DFT results

[RPBE on r2SCAN geometries] amorphous Ta₅₀N₃₂O₁₈ with one Ta atom replaced by Pt, mean over sites (remark: not checked against measurements; a learned potential made the glass): substitution energy relative to bulk Pt and bulk Ta = 0.85 eV
[BEEF-vdW on rescaled rev-vdW-DF2 geometries] Zr at one N site 0.8 Å deep in the N-terminated ε-TaN(10-11) slab, Zr relaxes off the site (remark: the same calculation in rev-vdW-DF2 missed its lab check on pure metals): ΔE_sub for Zr replacing N, bulk Zr and gas-phase NH₃ − 3/2 H₂ references = 1.80 eV
[RPBE on rescaled rev-vdW-DF2 geometries] Zn in place of one Sc atom in the top plane of the Sc-terminated ScSi(010) surface, axes c < a < b (remark: the same calculation in rev-vdW-DF2 missed its lab check on pure metals): substitutional formation energy E_form (Zn supplied by solid zinc, Sc removed to solid scandium) = 1.86 eV, segregation energy ΔE_seg referenced to a like site 4.8 Å beneath the surface (negative values favour this site) = -0.68 eV
[r2SCAN+rVV10 on rescaled rev-vdW-DF2 geometries] Pd_Pt in PtSi(011) (Si-terminated, site depth 4.0 Å), axes b < a < c (remark: the same calculation in rev-vdW-DF2 missed its lab check on pure metals): substitutional formation energy E_form (Pd supplied by solid palladium, Pt removed to solid platinum) = 0.25 eV
[RPBE on rescaled rev-vdW-DF2 geometries] Al/Ni-terminated NiAl(110) with one Al atom 4.2 Å below the surface replaced by Nb (remark: the same calculation in rev-vdW-DF2 missed its lab check on pure metals): substitutional formation energy E_form (Nb supplied by solid niobium, Al removed to solid aluminum) = 1.43 eV
[RPBE on rescaled rev-vdW-DF2 geometries] substitutional Zr at a lattice site 0.7 Å below the stepped Mo(321) surface (remark: the same calculation in rev-vdW-DF2 missed its lab check on pure metals): substitutional formation energy E_form (Zr supplied by solid zirconium, Mo removed to solid molybdenum) = -0.95 eV, segregation energy ΔE_seg referenced to a like site 4.0 Å beneath the surface (negative values favour this site) = -0.80 eV
[r2SCAN+rVV10 on rescaled rev-vdW-DF2 geometries] Ir in place of one Mo atom 4.1 Å below the Si-terminated Mo3Si(110) surface (remark: the same calculation in rev-vdW-DF2 missed its lab check on pure metals): substitutional formation energy E_form (Ir supplied by solid iridium, Mo removed to solid molybdenum) = 0.74 eV
[rev-vdW-DF2] Sc_Si in C54-TiSi₂(131) (Si/Ti termination, site depth 4.6 Å), axes a < b < c (remark: this method missed its lab check on pure metals): substitutional formation energy E_form (Sc supplied by solid scandium, Si removed to solid silicon) = 0.97 eV
[BEEF-vdW on rescaled rev-vdW-DF2 geometries] Sn in place of one Ti atom 4.5 Å below the Ti(0001) surface (remark: the same calculation in rev-vdW-DF2 missed its lab check on pure metals; magnetic, but relaxed without spin): energy to substitute tin for titanium, with solid α-tin and solid titanium as reservoirs = -0.92 eV
[r2SCAN] Pd on Ta's site in amorphous Ta39Al14N47, mean over sites (remark: not checked against measurements; a learned potential made the glass): substitution energy relative to bulk Pd and bulk Ta = 1.45 eV
[BEEF-vdW on rescaled rev-vdW-DF2 geometries] substitutional Pd on one Al site 5.4 Å below the Al-terminated Al₃Ti(110) surface (remark: the same calculation in rev-vdW-DF2 missed its lab check on pure metals): substitutional formation energy E_form (Pd supplied by solid palladium, Al removed to solid aluminum) = -0.08 eV
[PBEsol on r2SCAN geometries] amorphous Ni₅₅W₄₅ with one Ni atom replaced by Li, mean over sites (remark: not checked against measurements; a learned potential made the glass): substitution energy relative to bulk Li and bulk Ni = 0.93 eV
[rev-vdW-DF2] single Sc-for-Ti substitution 0.4 Å under the mixed Si–Ti termination of TiSi(210), axes b < c < a (remark: this method missed its lab check on pure metals): substitutional formation energy E_form (Sc supplied by solid scandium, Ti removed to solid titanium) = -0.29 eV, segregation energy ΔE_seg referenced to a like site 5.1 Å beneath the surface (negative values favour this site) = -0.47 eV
[rev-vdW-DF2] In in place of one Ru atom 2.3 Å below the Ru(10-11) surface (remark: this method missed its lab check on pure metals): ΔE_sub (In from InH₃(g) − 3/2 H₂(g), Ru to Ru(s)) = -0.73 eV, segregation energy ΔE_seg referenced to a like site 4.4 Å beneath the surface (negative values favour this site) = 0.28 eV
[RPBE on r2SCAN geometries] amorphous TaC with one Ta atom replaced by Li, mean over sites (remark: not checked against measurements; a learned potential made the glass): substitution energy relative to bulk Li and bulk Ta = 1.41 eV
[r2SCAN+rVV10 on rescaled rev-vdW-DF2 geometries] Ir in place of one Si atom 3.0 Å below the Co/Si-terminated CoSi(100) surface (remark: the same calculation in rev-vdW-DF2 missed its lab check on pure metals; the slab may have a lower magnetic state; the clean slab may be magnetic): substitutional formation energy E_form (Ir supplied by solid iridium, Si removed to solid silicon) = 2.67 eV
[PBEsol on r2SCAN geometries] amorphous Cu₅₀Zr₅₀ with one Zr atom replaced by In, mean over sites (remark: not checked against measurements; a learned potential made the glass; only 1 site gave a value): substitution energy relative to bulk In and bulk Zr = -0.29 eV
[BEEF-vdW on rescaled rev-vdW-DF2 geometries] single Mn_Ti substitution 4.2 Å below the (100) surface of TiN (remark: the same calculation in rev-vdW-DF2 missed its lab check on pure metals): substitution energy E_sub (references: gas-phase Mn atom, bulk solid Ti) = -0.16 eV
[r2SCAN+rVV10 on rescaled rev-vdW-DF2 geometries] Sc_Rh in RhSi(011) (structure type MnP, Si termination, depth 3.3 Å), axes b < a < c (remark: the same calculation in rev-vdW-DF2 missed its lab check on pure metals): substitutional formation energy E_form (Sc supplied by solid scandium, Rh removed to solid rhodium) = 1.02 eV
[r2SCAN+rVV10 on rescaled rev-vdW-DF2 geometries] substitutional Sc at a lattice site 4.5 Å below the stepped Rh(211) surface (remark: the same calculation in rev-vdW-DF2 missed its lab check on pure metals; the slab may have a lower magnetic state): substitutional formation energy E_form (Sc supplied by solid scandium, Rh removed to solid rhodium) = -1.95 eV
[RPBE on rescaled rev-vdW-DF2 geometries] isolated As impurity on an outermost-layer site of the (100) surface of ferromagnetic Ni (remark: the same calculation in rev-vdW-DF2 missed its lab check on pure metals): formation energy of substitutional As on the Ni site relative to AsH₃(g) − 3/2 H₂(g) and ferromagnetic Ni(s) = -1.97 eV, segregation energy ΔE_seg referenced to a like site 5.2 Å beneath the surface (negative values favour this site) = -1.17 eV
[r2SCAN] amorphous Ni₅₀Ta₅₀ with one Ta atom replaced by Zr, mean over sites (remark: not checked against measurements; a learned potential made the glass; only 2 sites gave a value): substitution energy relative to bulk Zr and bulk Ta = 0.22 eV
[RPBE on r2SCAN geometries] amorphous TaB₂ with one Ta atom replaced by Bi, mean over sites (remark: not checked against measurements; a learned potential made the glass): substitution energy relative to bulk Bi and bulk Ta = 5.62 eV
[r2SCAN+rVV10 on rescaled rev-vdW-DF2 geometries] Ni/Si-terminated NiSi(010) with one Ni atom 1.6 Å below the surface replaced by Pd, axes b < a < c (remark: the same calculation in rev-vdW-DF2 missed its lab check on pure metals): substitution energy of Pd for Ni relative to solid Pd and ferromagnetic bulk Ni = 0.28 eV, segregation energy ΔE_seg referenced to a like site 5.0 Å beneath the surface (negative values favour this site) = 0.03 eV
[RPBE on rescaled rev-vdW-DF2 geometries] H in place of one Mo atom 1.7 Å below the Si-terminated hexagonal MoSi2(10-11) surface, H sits at the side of the vacancy, whose formation is included (remark: the same calculation in rev-vdW-DF2 missed its lab check on pure metals; metastable, as the impurity lies lower away from the site): substitutional formation energy of H on the Mo site relative to ½ H₂(g) and bulk Mo = 2.54 eV, segregation energy ΔE_seg referenced to a like site 4.6 Å beneath the surface (negative values favour this site) = -1.00 eV
[RPBE on rescaled rev-vdW-DF2 geometries] single Sb-for-Ti substitution 0.2 Å under the mixed Si–Ti termination of Ti₅Si₃(0001) (remark: the same calculation in rev-vdW-DF2 missed its lab check on pure metals; not fully relaxed): ΔE_sub (Sb from SbH₃(g) − 3/2 H₂(g), Ti to Ti(s)) = -0.79 eV, segregation energy ΔE_seg referenced to a like site 5.1 Å beneath the surface (negative values favour this site) = -2.42 eV
[RPBE on r2SCAN geometries] amorphous Zr₄₁Si₁₁N₄₈ with one Zr atom replaced by Ga, mean over sites (remark: not checked against measurements; a learned potential made the glass): substitution energy relative to bulk Ga and bulk Zr = 3.10 eV
[BEEF-vdW on rescaled rev-vdW-DF2 geometries] substitutional H on one Si site 4.5 Å below the Si-terminated IrSi(011) surface, axes b < a < c, H sits at the side of the vacancy, whose formation is included (remark: the same calculation in rev-vdW-DF2 missed its lab check on pure metals; a whole plane shifted sideways, so it may depend on the slab's size): substitutional formation energy of H on the Si site relative to ½ H₂(g) and bulk Si = 2.78 eV
[BEEF-vdW on rescaled rev-vdW-DF2 geometries] Al/Co-terminated CoAl(110) with one Al atom 2.1 Å below the surface replaced by Pd (remark: the same calculation in rev-vdW-DF2 missed its lab check on pure metals; magnetic, but relaxed without spin): substitutional formation energy E_form (Pd supplied by solid palladium, Al removed to solid aluminum) = 2.10 eV, segregation energy ΔE_seg referenced to a like site 4.1 Å beneath the surface (negative values favour this site) = -0.09 eV
[RPBE on rescaled rev-vdW-DF2 geometries] Zn_Zr in ZrSi₂(021) (Si-terminated, site depth 4.3 Å), axes c < a < b (remark: the same calculation in rev-vdW-DF2 missed its lab check on pure metals; not fully relaxed): substitutional formation energy E_form (Zn supplied by solid zinc, Zr removed to solid zirconium) = 4.23 eV, segregation energy ΔE_seg referenced to a like site 4.6 Å beneath the surface (negative values favour this site) = 0.35 eV
[r2SCAN+rVV10 on rescaled rev-vdW-DF2 geometries] Ir_Nb in NbSi₂(10-12) (Si-terminated, site depth 0.7 Å) (remark: the same calculation in rev-vdW-DF2 missed its lab check on pure metals): substitutional formation energy E_form (Ir supplied by solid iridium, Nb removed to solid niobium) = -0.25 eV, segregation energy ΔE_seg referenced to a like site 4.1 Å beneath the surface (negative values favour this site) = -1.33 eV
[PBEsol on r2SCAN geometries] amorphous W₃₉Si₂₃N₃₈ with one W atom replaced by Be, mean over sites (remark: not checked against measurements; a learned potential made the glass; the glass settled further at some sites): substitution energy relative to bulk Be and bulk W = 0.24 eV